formula  system  functional  remark  total spin-up minus spin-down population of the Hg atoms [electrons]  total spin-up minus spin-down population of the N atoms [electrons]  total spin-up minus spin-down population of the Si atoms [electrons]
β-trisilicon tetranitride  silicon-site mercury, +1 charge state, S = 3/2, symmetry close to C1  r2SCAN on HSE06 geometries  the ground state is unsure  0.16  2.85  -0.02